With r2SCAN+U, we obtain for Cr₈PaTiSn₇As₇O₄₈ (P1) a modulus of elasticity in shear of 114 GPa and a Young's modulus (Y) of 291 GPa.
Calculations on Rb₂HgBe₁₅NiHf₁₆Te₁₆ (P1) with r2SCAN+rVV10 yield a volumetric mass density of 7.60 g/cm³, a cohesion energy of 4.83 eV per atom and a N(E_F) of 0.24 per eV per atom.